Calculated properties

(10-10) Zn3CuSc3Si2 surface [P-62m], 16.6 Å film
functional: HSE
remark: doubtful: it includes the strain energy of another functional's geometry
surface energy per unit area: 1.75 J/m2

(110) Ni3Pt2Fe3Mn2 surface [P4mm], 5.5 Å film
functional: r²SCAN
remark: not the ground state
surface energy per unit area: 2.00 J/m2

(001) Zn3Rh2Ca4 surface [C2/m], 13.1 Å film
functional: SG4
remark: doubtful: it includes the strain energy of another functional's geometry
surface energy per unit area: 0.60 J/m2

Ta4PtNi [P4/mcc], (101) surface, 5.9 Å film
functional: BEEF-vdW
remark: doubtful: it includes the strain energy of another functional's geometry
surface energy per unit area: 2.64 J/m2